Computed values

According to DFT (r2SCAN), MnCoNiGa [I-4m2] has a bulk modulus of 156 GPa.